Simulation summary

r2SCAN gives Sr$_{2}$ErRuO$_{6}$ (#14) (for T = 300 K) an intragrain lattice thermal conductivity along a for a grain size of 100 nm of 2.5 W/m·K, a lattice thermal conductivity along the b axis within a single 100 nm grain of 2.5 W/m·K and an intragrain lattice thermal conductivity along c for a grain size of 100 nm of 2.5 W/m·K.
r2SCAN gives ordered Cd$_{0.5}$Zn$_{0.5}$SiP$_{2}$ (#82) (for T = 300 K) an intragrain lattice thermal conductivity along a for a grain size of 100 nm of 4.7 W/m·K, a lattice thermal conductivity along the b axis within a single 100 nm grain of 4.7 W/m·K and an intragrain lattice thermal conductivity along c for a grain size of 100 nm of 4.1 W/m·K.
r2SCAN+rVV10 predicts that CaBiSe2F (P4/nmm) (at 300 K) has an intragrain lattice thermal conductivity along a for a grain size of 100 nm of 3.0 W/m·K, a lattice thermal conductivity along the b axis within a single 100 nm grain of 3.0 W/m·K and an intragrain lattice thermal conductivity along c for a grain size of 100 nm of 0.54 W/m·K.
r2SCAN+rVV10 predicts that MnAsSe$_{4}$ (#12) (for T = 300 K) (remark: metallic, and in good metals electrons carry most of the heat; the lattice part leaves out scattering by electrons, so may be too high) has an intragrain lattice thermal conductivity along a for a grain size of 100 nm of 0.92 W/m·K, a lattice thermal conductivity along the b axis within a single 100 nm grain of 9.1 W/m·K and an intragrain lattice thermal conductivity along c for a grain size of 100 nm of 8.7 W/m·K.
r2SCAN+rVV10 gives ordered Hg$_{0.25}$Cd$_{0.75}$S (#31) (for T = 300 K) an intragrain lattice thermal conductivity along a for a grain size of 100 nm of 1.3 W/m·K, a lattice thermal conductivity along the b axis within a single 100 nm grain of 1.1 W/m·K and an intragrain lattice thermal conductivity along c for a grain size of 100 nm of 1.3 W/m·K.
r2SCAN predicts that Cu$_{2}$BS$_{3}$ (#9) (for T = 300 K) (remark: metallic, and in good metals electrons carry most of the heat; the lattice part leaves out scattering by electrons, so may be too high) has an intragrain lattice thermal conductivity along a for a grain size of 100 nm of 4.2 W/m·K, a lattice thermal conductivity along the b axis within a single 100 nm grain of 3.8 W/m·K and an intragrain lattice thermal conductivity along c for a grain size of 100 nm of 4.4 W/m·K.
r2SCAN gives SrRu2O6 (P63/mcm) (at 600 K) an intragrain lattice thermal conductivity along a for a grain size of 100 nm of 3.6 W/m·K, a lattice thermal conductivity along the b axis within a single 100 nm grain of 3.6 W/m·K and an intragrain lattice thermal conductivity along c for a grain size of 100 nm of 1.9 W/m·K.
r2SCAN gives ordered CaSe$_{0.5}$S$_{0.5}$ (#166) (for T = 300 K) an intragrain lattice thermal conductivity along a for a grain size of 100 nm of 7.0 W/m·K, a lattice thermal conductivity along the b axis within a single 100 nm grain of 7.0 W/m·K and an intragrain lattice thermal conductivity along c for a grain size of 100 nm of 6.4 W/m·K.
r2SCAN+rVV10 predicts that CdInSbS (#160) (for T = 600 K) has an intragrain lattice thermal conductivity along a for a grain size of 100 nm of 1.8 W/m·K, a lattice thermal conductivity along the b axis within a single 100 nm grain of 1.8 W/m·K and an intragrain lattice thermal conductivity along c for a grain size of 100 nm of 1.4 W/m·K.
r2SCAN predicts that CaMnGe (#129) (for T = 300 K) has an intragrain lattice thermal conductivity along a for a grain size of 100 nm of 5.6 W/m·K, a lattice thermal conductivity along the b axis within a single 100 nm grain of 5.6 W/m·K and an intragrain lattice thermal conductivity along c for a grain size of 100 nm of 3.1 W/m·K.
r2SCAN+rVV10 predicts that Rb$_{2}$ZnGeSe$_{4}$ (#121) (for T = 600 K) has an intragrain lattice thermal conductivity along a for a grain size of 100 nm of 0.52 W/m·K, a lattice thermal conductivity along the b axis within a single 100 nm grain of 0.52 W/m·K and an intragrain lattice thermal conductivity along c for a grain size of 100 nm of 1.5 W/m·K.
r2SCAN+rVV10 predicts that NiPdS4 (C2/c) (at 600 K) has an intragrain lattice thermal conductivity along a for a grain size of 100 nm of 3.2 W/m·K, a lattice thermal conductivity along the b axis within a single 100 nm grain of 0.42 W/m·K and an intragrain lattice thermal conductivity along c for a grain size of 100 nm of 2.9 W/m·K.
r2SCAN predicts that AgHfSi2O7 (C2) (at 300 K) has an intragrain lattice thermal conductivity along a for a grain size of 100 nm of 1.9 W/m·K, a lattice thermal conductivity along the b axis within a single 100 nm grain of 1.7 W/m·K and an intragrain lattice thermal conductivity along c for a grain size of 100 nm of 2.1 W/m·K.
r2SCAN predicts that KCuPO$_{4}$ (#64) (for T = 300 K) has an intragrain lattice thermal conductivity along a for a grain size of 100 nm of 2.8 W/m·K, a lattice thermal conductivity along the b axis within a single 100 nm grain of 1.4 W/m·K and an intragrain lattice thermal conductivity along c for a grain size of 100 nm of 0.91 W/m·K.
r2SCAN+rVV10 gives PtSe$_{2}$ (#166) (for T = 300 K) an intragrain lattice thermal conductivity along a for a grain size of 100 nm of 30 W/m·K, a lattice thermal conductivity along the b axis within a single 100 nm grain of 30 W/m·K and an intragrain lattice thermal conductivity along c for a grain size of 100 nm of 0.89 W/m·K.
r2SCAN predicts that Sr3FeN3 (Cmcm) (at 600 K) has an intragrain lattice thermal conductivity along a for a grain size of 100 nm of 1.5 W/m·K, a lattice thermal conductivity along the b axis within a single 100 nm grain of 1.5 W/m·K and an intragrain lattice thermal conductivity along c for a grain size of 100 nm of 1.9 W/m·K.